Computed values

* AlTiN (No. 119), neutral vacancy on the Ti sublattice (V_Ti), supercell size: 30 atoms, reference: pure elements: r2SCAN formation energy 1.9 eV
* Mo3WS7Te (No. 6), neutral Te interstitial (Te_i), supercell size: 24 atoms, reference: pure elements: SCAN+rVV10 (remark: doubtful: it includes the strain energy of another functional's geometry) formation energy 3.0 eV
* Bi9La2Ca (No. 123), neutral interstitial B (B_i), supercell size: 24 atoms, reference: pure elements: HSE06 (remark: doubtful: it includes the strain energy of another functional's geometry) formation energy 2.5 eV
* La2NbO5 (I4/m), neutral O vacancy (next to 1 Nb), 32-atom cell, from the pure elements: PBEsol (remark: doubtful) formation energy 4.6 eV
* In3Cu2Au3Pd (No. 189), neutral Cu interstitial (Cu_i), supercell size: 27 atoms, reference: pure elements: N12 (remark: doubtful: it includes the strain energy of another functional's geometry) formation energy 0.4 eV
* Bi2NiO6 (No. 58), neutral Bi interstitial (Bi_i), supercell size: 36 atoms, reference: pure elements: LDA (remark: doubtful: it includes the strain energy of another functional's geometry) formation energy -2.6 eV
* HfScBa2O6 (No. 225), neutral vacancy on the Ba sublattice (V_Ba), supercell size: 30 atoms, reference: pure elements: r2SCAN formation energy 10.2 eV
* Hf2Se3Te (No. 6), neutral vacancy on the Te sublattice (V_Te), supercell size: 24 atoms, reference: pure elements: MACE-MPA-0 (machine-learned potential) (remark: doubtful: it includes the strain energy of another functional's geometry) formation energy 1.8 eV
* Ga2TeSe, neutral Ga-on-Te antisite in a sheet, 32-atom cell, from the pure elements: r2SCAN formation energy 2.4 eV
* Al3RuHf2 (No. 166), neutral vacancy on the Hf sublattice (V_Hf), supercell size: 24 atoms, reference: pure elements: r2SCAN formation energy 3.1 eV
* In2ZnMg6 (No. 189), neutral vacancy on the In sublattice (V_In), supercell size: 27 atoms, reference: pure elements: r2SCAN (remark: doubtful) formation energy 1.2 eV
* Cd2Zn4S3Se3 (Pmm2), neutral Cd vacancy (next to 2 S and 2 Se), 24-atom cell, from the pure elements: r2SCAN formation energy 3.9 eV
* InZr4Te8 (No. 166), neutral interstitial C (C_i), supercell size: 26 atoms, reference: pure elements: r2SCAN-L (remark: doubtful: it includes the strain energy of another functional's geometry) formation energy 1.5 eV
* Sr3Mg2Au4Ga2 (P-3m1), neutral Ga-on-Mg antisite, 33-atom cell, from the pure elements: SevenNet-l3i5 (machine-learned potential) formation energy 0.2 eV
* ScGeNbO6 (P42nm), neutral O vacancy (site 3 of 3), 36-atom cell, from the pure elements: r2SCAN formation energy 4.9 eV
* Mg2RuPt9 (P4/mmm), neutral B interstitial, 24-atom cell, from the pure elements: rev-vdW-DF2 (remark: doubtful: it includes the strain energy of another functional's geometry) formation energy 0.4 eV